Calculated properties

aqueous cleavage of the Si-Si bond of Si(OH)-Si at a corner of a ten-atom cage cut from silicon and capped with H, as on a (111) face (a cluster model of silicon) by HF with H3O⁺, microsolvated by 3 additional H2O, c(preassociated etchant) = 1 mol/L, associative path / ωB97M-V/SMD//B3LYP-D4 (remark: this method missed its lab check; a lower path may exist) / Gibbs free energy of activation ΔG‡ at 25 °C for the greatest climb from the reactants or any previously reached minimum: 109.9 kJ/mol / log10(k$_{Eyring}$/s⁻¹) per bond at 25 °C with 1 mol/L pre-associated etchant: -6.5
non-crystalline In-Ga oxide of metal composition In:Ga = 1:2, O atom (bonded to 3 Ga at 1.78 to 1.94 Å), melt-quench model no. 3, without defects / r2SCAN with semicore states (remark: such values missed their lab check; a learned potential made the glass) / NQCC C_Q for ¹⁷O: 5.07 MHz
α-Al$_2$O$_3$, vacancy-lanthanum pair (Va$_{\mathrm{O}}$–La$_{\mathrm{Al}}$), spin state with total moment 0 μB for defect charge +2 and 1 μB for defect charge +1, metastable form of the defect at charge +2 / DD-r2SCAN (remark: such values missed their lab check) / photoluminescence linewidth at 0 K for recombination of a conduction-band electron with the defect in charge state +2: 0.70 eV / free-to-bound emission linewidth at 0 K (hole capture in charge state +1): 0.71 eV
diamond-cubic Ge (Fd$\bar{3}$m), fluorine-sulfur pair (F$_{\mathrm{i}}$–S$_{\mathrm{Ge}}$), ground-state structure at each charge state q / DFT-r2SCAN / V$_{rel}$ (q = +1, E$_F$ = VBM): 13.1 Å3 / relaxation volume of the defect with charge +1, electron chemical potential at the CBM: 20.5 Å3 / ∂E^f/∂ε$_{biax}$, (001) plane, tensile ε > 0, q = +1, E$_F$ = VBM: -76 meV/% / strain sensitivity of the defect formation energy under [110] uniaxial tensile stress, signed minimum over orientations (q = +1, Fermi level at VBM): -51 meV/% / max ∂E$_{form}$/∂ε for [110] uniaxial stress, tension positive, maximum taken over orientations, charge state q = +1, ε$_F$ = VBM: -24 meV/%
step CH$_3$OH* → CH$_2$OH* + H* on hfac-precovered Rh(111) (1.3 hfac/nm²), 1.57 nm² cell, hfac: hexafluoroacetylacetonate / harmonic transition-state theory on RPBE//rev-vdW-DF2 (remark: any barrier to entering the layer is left out) / log10 of the reactive sticking coefficient at 300 °C, neglecting site blocking by the layer: -9.0
W (Im$\bar{3}$m), Sc_W at a ⟨100⟩-type edge dislocation, slip vector ⟨100⟩ on (011), line sense along ⟨011⟩, one defect per 8.9 Å of dislocation length / RPBE on PBEsol geometries (remark: the same calculation in r2SCAN missed its lab check) / dislocation binding energy E$_b$ (E$_b$ > 0 means attraction): 1.35 eV
adsorbate-free Pt(111) surface, ordered monolayer of the phosphonic acid C12H11O3P (R-PO(OH)2 → RPO3H* + ½ H2, R = biphenyl-4-yl), molecular coverage 5 nm⁻², 2 per periodic cell / optB88-vdW on rev-vdW-DF2 geometries (remark: not checked against measurements; includes a rearrangement of the surface) / average reaction energy per adsorbate (uncoated surface and gas as reference, negative = favourable): -1.82 eV
non-crystalline In-Ga oxide of metal composition In:Ga = 2:1, O atom (bonded to 3 In and 1 Ga at 1.89 to 2.36 Å), melt-quench model no. 8, without defects / r2SCAN with semicore states (remark: such values missed their lab check; a learned potential made the glass) / NQCC C_Q for ¹⁷O: -2.46 MHz
TiSi$_2$(131) surface step SiCl$_3$CH$_3$(ad) → SiCl$_2$CH$_3$(ad) + Cl(ad) (Strukturbericht C54, Si/Ti-terminated, cell edges a < b < c) / r2SCAN+rVV10//rev-vdW-DF2 (remark: not checked against measurements) / reaction energy at infinite separation of the adsorbed species: -2.05 eV
clean TiN(100), surface Ti atom (bonded to 5 N, and to 2 C of the adsorbate; 0.3 Å above the adsorbate-free surface's top heavy atom) beside intact adsorbed RuCpEt(CO)2, adsorbate coverage of 0.86 per nm² / r2SCAN+rVV10 / d$_{min}$(Ti–N): 2.18 Å / largest bond length d(Ti–N): 2.43 Å / d$_{min}$(Ti_surf–C_ads): 2.24 Å / max. Ti-C bond length (substrate-adsorbate): 2.28 Å
Si$_2$N$_2$O, N primary knock-on atom (PKA), sinoite (c < b < a), bonded to 3 Si, 200-atom model, 0 K, kick ~3° from [$\bar{1}$00], 76° from aiming at a bonded neighbour, trajectory line 0.2 Å from the N atom 3.9 Å ahead / r2SCAN molecular dynamics / highest kinetic energy reached by any atom except the primary knock-on atom after a recoil of 11.9 eV: 1.0 eV / highest kinetic energy reached by any atom except the primary knock-on atom after a recoil of 14.3 eV: 1.6 eV / highest kinetic energy reached by any atom except the primary knock-on atom after a recoil of 17.2 eV: 1.4 eV / highest kinetic energy reached by any atom except the primary knock-on atom after a recoil of 18.8 eV: 1.5 eV / highest kinetic energy reached by any atom except the primary knock-on atom after a recoil of 20.6 eV: 1.9 eV
ordered Hf$_{0.5}$Zr$_{0.5}$O$_2$ (Pc), lanthanum-aluminum pair (La$_{\mathrm{Zr}}$–Al$_{\mathrm{Zr}}$), polar orthorhombic phase, Hf and Zr in alternate (001) planes, charge -1, spin 1/2, about C1 symmetry, nucleus: Zr with 7 O at 2.06 to 2.22 Å, 2.15 Å from the atom with the most spin / PBEsol on HSE06 geometries (remark: this charge is never the stable one; the isotropic part lacks core polarization) / axial hyperfine parameter b of ⁹¹Zr (defined by A∥ = a + 2b): 0.18 MHz